First-principles data

Crystal & System & Functional & Remark & Result \\
\hline
Zn-doped InAs (F-43m, 5.6×10²⁰ cm⁻³, 3.12% of In sites substituted) & regular array of uncharged dopant atoms, r2SCAN+rVV10-optimized cell of the undoped host, spin-orbit effects omitted & LAK on r2SCAN geometries & not checked against measurements & EV − EF 0.172 eV; energy difference between the conduction band edge and the Fermi level (Ec − EF) 0.758 eV \\
indium-doped Si3Ge (P-4m2) containing 2.5×10²⁰ cm⁻³ of substitutional In_Si (0.694% of that sublattice) & ordered alloy, periodic array of neutral dopants, site beside 2 Si and 2 Ge, at the undoped r2SCAN lattice, site symmetry mm2, no spin-orbit coupling & r²SCAN & not checked against measurements; another form is close in energy, and other methods may prefer it & valence band maximum relative to the Fermi level in the undoped crystal with the same hole density and a uniform neutralising background 0.147 eV \\
Ga-substituted 4H-SiC (P63mc, 2.08% of Si atoms replaced, dopant density 1.0×10²¹ cm⁻³) & periodic supercell, dopant charge state q = 0, h site next to 4 C, undoped r2SCAN cell parameters, site point group 3m, SOC not included & r²SCAN & not checked against measurements; another form is close in energy, and other methods may prefer it & hole Fermi energy Ev − EF of the undoped host at equal hole density in the rigid-band approximation 0.163 eV; rigid-band DOS at EF of the host at the same p-type carrier concentration 9.3e+21 per eV per cm³ \\
hexagonal 2H-MoTe2 (P63/mmc) with Te sites 2.08% occupied by As (5.4×10²⁰ dopants/cm³) & bulk layered structure, periodically repeated neutral impurities, r2SCAN+rVV10 lattice of the pure host, spin-orbit coupling not included & TASK on r2SCAN+rVV10 geometries & not checked against measurements & hole Fermi energy Ev − EF of the undoped host at equal hole density in the rigid-band approximation 0.131 eV; rigid-band DOS at EF of the host at the same p-type carrier concentration 7.9e+21 per eV per cm³ \\
hexagonal 2H-WSe2 (P63/mmc) with W sites 4.17% occupied by Nb (6.7×10²⁰ dopants/cm³) & bulk layered structure, periodically repeated neutral impurities, r2SCAN+rVV10 lattice of the pure host, spin-orbit coupling not included & r2SCAN on r2SCAN+rVV10 geometries & not checked against measurements; the sampled k-points may miss some valleys & valence band maximum relative to the Fermi level in the undoped crystal with the same hole density and a uniform neutralising background 0.293 eV \\
B-substituted 4H-SiC (P63mc, 6.25% of Si atoms replaced, dopant density 3.0×10²¹ cm⁻³) & periodic supercell, dopant charge state q = 0, h site next to 4 C, undoped r2SCAN cell parameters, site point group 3m, SOC not included & LAK on r2SCAN geometries & not checked against measurements; another form is close in energy, and other methods may prefer it & valence band maximum relative to the Fermi level in the undoped crystal with the same hole density and a uniform neutralising background 0.336 eV \\
3C polytype of SiC (F-43m) in which aluminum substitutes for 1.56% of the silicon atoms (7.6×10²⁰ dopants per cm³) & periodic charge-neutral doping, pristine r2SCAN lattice constants, SOC not included & HSE06 on r2SCAN geometries & not checked against measurements & hole Fermi energy Ev − EF of the undoped host at equal hole density in the rigid-band approximation 0.099 eV; rigid-band DOS at EF of the host at the same p-type carrier concentration 1e+22 per eV per cm³ \\
substitutionally doped 2H-WSe2 (P63/mmc, P on Se, site fraction 6.25%, N_P = 2.0×10²¹ cm⁻³) & bulk layered structure, periodically repeated neutral impurities, r2SCAN+rVV10 lattice of the pure host, spin-orbit coupling not included & r2SCAN on r2SCAN+rVV10 geometries & not checked against measurements & hole Fermi energy Ev − EF of the undoped host at equal hole density in the rigid-band approximation 0.456 eV; rigid-band DOS at EF of the host at the same p-type carrier concentration 1.2e+22 per eV per cm³ \\
gallium-doped Si3Ge (P-4m2) containing 3.8×10²⁰ cm⁻³ of substitutional Ga_Si (1.04% of that sublattice) & ordered alloy, periodic array of neutral dopants, site beside 2 Si and 2 Ge, at the undoped r2SCAN lattice, site symmetry mm2, no spin-orbit coupling & TASK on r2SCAN geometries & not checked against measurements; another form is close in energy, and other methods may prefer it & EV − EF 0.202 eV; energy difference between the conduction band edge and the Fermi level (Ec − EF) 0.908 eV \\
Si:B (Fd-3m, [B] = 9.2×10²⁰ cm⁻³, 1.85% of Si sites) & periodic charge-neutral doping, pristine r2SCAN lattice constants, SOC not included & r²SCAN & not checked against measurements & hole Fermi energy Ev − EF of the undoped host at equal hole density in the rigid-band approximation 0.286 eV; rigid-band DOS at EF of the host at the same p-type carrier concentration 5.1e+21 per eV per cm³ \\
hexagonal 2H-WSe2 (P63/mmc) with W sites 2% occupied by Nb (3.2×10²⁰ dopants/cm³) & bulk layered structure, periodically repeated neutral impurities, r2SCAN+rVV10 lattice of the pure host, spin-orbit coupling not included & LAK on r2SCAN+rVV10 geometries & not checked against measurements; the sampled k-points may miss some valleys & EV − EF 0.186 eV; energy difference between the conduction band edge and the Fermi level (Ec − EF) 1.361 eV \\
3C polytype of SiC (F-43m) in which gallium substitutes for 0.926% of the silicon atoms (4.5×10²⁰ dopants per cm³) & periodic charge-neutral doping, pristine r2SCAN lattice constants, SOC not included & LAK on r2SCAN geometries & not checked against measurements & EV − EF 0.053 eV; energy difference between the conduction band edge and the Fermi level (Ec − EF) 2.140 eV \\
Si-doped GaAs (F-43m, 8.1×10²⁰ cm⁻³, 3.7% of As sites substituted) & periodic charge-neutral doping, pristine r2SCAN lattice constants, SOC not included & LAK on r2SCAN geometries & not checked against measurements & hole Fermi energy Ev − EF of the undoped host at equal hole density in the rigid-band approximation 0.247 eV; rigid-band DOS at EF of the host at the same p-type carrier concentration 5.2e+21 per eV per cm³ \\
hexagonal 2H-MoS2 (P63/mmc) with Mo sites 4.17% occupied by Nb (7.7×10²⁰ dopants/cm³) & bulk layered structure, periodically repeated neutral impurities, r2SCAN+rVV10 lattice of the pure host, spin-orbit coupling not included & TASK on r2SCAN+rVV10 geometries & not checked against measurements & EV − EF 0.372 eV; energy difference between the conduction band edge and the Fermi level (Ec − EF) 1.542 eV \\
hexagonal 2H-WSe2 (P63/mmc) with W sites 3.12% occupied by Nb (5.0×10²⁰ dopants/cm³) & bulk layered structure, periodically repeated neutral impurities, r2SCAN+rVV10 lattice of the pure host, spin-orbit coupling not included & r2SCAN on r2SCAN+rVV10 geometries & not checked against measurements & hole Fermi energy Ev − EF of the undoped host at equal hole density in the rigid-band approximation 0.258 eV; rigid-band DOS at EF of the host at the same p-type carrier concentration 4.2e+21 per eV per cm³ \\
InAs (F-43m) with Si on 3.12% of the As sites (5.6×10²⁰ cm⁻³) & periodic array of neutral dopants, at the undoped r2SCAN+rVV10 lattice, no spin-orbit coupling & TASK on r2SCAN geometries & not checked against measurements & valence band maximum relative to the Fermi level in the undoped crystal with the same hole density and a uniform neutralising background 0.187 eV \\
InAs (F-43m) with 6.25% of the In atoms replaced by Be (1.1×10²¹ cm⁻³) & regular array of uncharged dopant atoms, r2SCAN+rVV10-optimized cell of the undoped host, spin-orbit effects omitted & r²SCAN & not checked against measurements & valence band maximum relative to the Fermi level in the undoped crystal with the same hole density and a uniform neutralising background 0.280 eV \\
Si-doped InAs (F-43m, 2.8×10²⁰ cm⁻³, 1.56% of As sites substituted) & regular array of uncharged dopant atoms, r2SCAN+rVV10-optimized cell of the undoped host, spin-orbit effects omitted & r²SCAN & not checked against measurements & hole Fermi energy Ev − EF of the undoped host at equal hole density in the rigid-band approximation 0.115 eV; rigid-band DOS at EF of the host at the same p-type carrier concentration 3.7e+21 per eV per cm³ \\
B-substituted 4H-SiC (P63mc, 2.08% of Si atoms replaced, dopant density 1.0×10²¹ cm⁻³) & periodic supercell, dopant charge state q = 0, h site next to 4 C, undoped r2SCAN cell parameters, site point group 3m, SOC not included & TASK on r2SCAN geometries & not checked against measurements; another form is close in energy, and other methods may prefer it & EV − EF 0.162 eV; energy difference between the conduction band edge and the Fermi level (Ec − EF) 3.085 eV \\
C-doped InP (F-43m, 7.3×10²⁰ cm⁻³, 3.7% of P sites substituted) & regular array of uncharged dopant atoms, r2SCAN+rVV10-optimized cell of the undoped host, spin-orbit effects omitted & r²SCAN & not checked against measurements & valence band maximum relative to the Fermi level in the undoped crystal with the same hole density and a uniform neutralising background 0.195 eV \\
GaAs (F-43m) with Cd on 3.12% of the Ga sites (6.9×10²⁰ cm⁻³) & periodic array of neutral dopants, at the undoped r2SCAN lattice, no spin-orbit coupling & TASK on r2SCAN geometries & not checked against measurements & hole Fermi energy Ev − EF of the undoped host at equal hole density in the rigid-band approximation 0.236 eV; rigid-band DOS at EF of the host at the same p-type carrier concentration 4.6e+21 per eV per cm³ \\
InAs (F-43m) with Cd on 3.12% of the In sites (5.6×10²⁰ cm⁻³) & periodic array of neutral dopants, at the undoped r2SCAN+rVV10 lattice, no spin-orbit coupling & LAK on r2SCAN geometries & not checked against measurements & valence band maximum relative to the Fermi level in the undoped crystal with the same hole density and a uniform neutralising background 0.175 eV \\
Cd-doped InP (F-43m, 6.1×10²⁰ cm⁻³, 3.12% of In sites substituted) & regular array of uncharged dopant atoms, r2SCAN+rVV10-optimized cell of the undoped host, spin-orbit effects omitted & TASK on r2SCAN geometries & not checked against measurements & EV − EF 0.174 eV; energy difference between the conduction band edge and the Fermi level (Ec − EF) 1.963 eV \\
2H-MoS2 (P63/mmc) with P on 6.25% of the S sites (2.3×10²¹ cm⁻³) & bulk layered crystal, periodic array of neutral dopants, at the undoped r2SCAN+rVV10 lattice, no spin-orbit coupling & LAK on r2SCAN+rVV10 geometries & not checked against measurements & hole Fermi energy Ev − EF of the undoped host at equal hole density in the rigid-band approximation 0.719 eV; rigid-band DOS at EF of the host at the same p-type carrier concentration 8e+21 per eV per cm³ \\
Si (Fd-3m) substitutionally doped with 1.5×10²¹ cm⁻³ In (3.12 at.%) & periodic charge-neutral doping, pristine r2SCAN lattice constants, SOC not included & HSE06 on r2SCAN geometries & not checked against measurements & valence band maximum relative to the Fermi level in the undoped crystal with the same hole density and a uniform neutralising background 0.397 eV \\
substitutionally doped 2H-MoTe2 (P63/mmc, Nb on Mo, site fraction 12.5%, N_Nb = 1.6×10²¹ cm⁻³) & bulk layered structure, periodically repeated neutral impurities, r2SCAN+rVV10 lattice of the pure host, spin-orbit coupling not included & LAK on r2SCAN+rVV10 geometries & not checked against measurements; the sampled k-points may miss some valleys & valence band maximum relative to the Fermi level in the undoped crystal with the same hole density and a uniform neutralising background 0.226 eV \\
hexagonal 2H-WS2 (P63/mmc) with W sites 4.17% occupied by Nb (7.7×10²⁰ dopants/cm³) & bulk layered structure, periodically repeated neutral impurities, r2SCAN+rVV10 lattice of the pure host, spin-orbit coupling not included & TASK on r2SCAN+rVV10 geometries & not checked against measurements & EV − EF 0.414 eV; energy difference between the conduction band edge and the Fermi level (Ec − EF) 1.728 eV \\
substitutionally doped 2H-WS2 (P63/mmc, V on W, site fraction 12.5%, N_V = 2.3×10²¹ cm⁻³) & bulk layered structure, periodically repeated neutral impurities, r2SCAN+rVV10 lattice of the pure host, spin-orbit coupling not included & TASK on r2SCAN+rVV10 geometries & not checked against measurements & valence band maximum relative to the Fermi level in the undoped crystal with the same hole density and a uniform neutralising background 0.757 eV \\
In-doped Si3Ge (P-4m2, 1.5×10²¹ cm⁻³, 12.5% of Ge sites substituted) & chemically ordered alloy, periodic neutral impurities, r2SCAN lattice of the undoped host, spin-orbit coupling neglected & LAK on r2SCAN geometries & not checked against measurements & EV − EF 0.381 eV; energy difference between the conduction band edge and the Fermi level (Ec − EF) 1.112 eV \\
B-doped SiGe (F-43m, 8.7×10²⁰ cm⁻³, 3.7% of Si sites substituted) & chemically ordered alloy, periodic neutral impurities, r2SCAN lattice of the undoped host, spin-orbit coupling neglected & HSE06 on r2SCAN geometries & not checked against measurements & EV − EF 0.334 eV; energy difference between the conduction band edge and the Fermi level (Ec − EF) 1.384 eV \\
Ga-doped SiGe (F-43m, 2.2×10²⁰ cm⁻³, 0.926% of Ge sites substituted) & chemically ordered alloy, periodic neutral impurities, r2SCAN lattice of the undoped host, spin-orbit coupling neglected & LAK on r2SCAN geometries & not checked against measurements & EV − EF 0.129 eV; energy difference between the conduction band edge and the Fermi level (Ec − EF) 1.215 eV \\
SiGe (F-43m) with Al on 3.7% of the Si sites (8.7×10²⁰ cm⁻³) & ordered alloy, periodic array of neutral dopants, at the undoped r2SCAN lattice, no spin-orbit coupling & LAK on r2SCAN geometries & not checked against measurements & EV − EF 0.309 eV; energy difference between the conduction band edge and the Fermi level (Ec − EF) 1.343 eV \\